At the RPA@r²SCAN level, TaYN2O in #12 (remark: doubtful: it includes the strain energy of another functional's geometry) shows a structural energy difference relative to the Fmmm form of -16.00 meV per atom.

According to AM05, FeCr2 in #164 (remark: doubtful: it includes the strain energy of another functional's geometry) has a structural energy difference relative to the Fmmm form of 52.46 meV per atom.